formula & symmetry & functional & electronic permittivity & lowest optical vibration [cm⁻¹] & highest vibration at Γ, with the longitudinal shift [cm⁻¹] & polar coupling factor 1/ε∞ − 1/ε0 \\
\hline
Na$_2$KB$_3$O$_6$ & Cc & r2SCAN meta-GGA & 2.35 & 72 & 1568 & 0.287 \\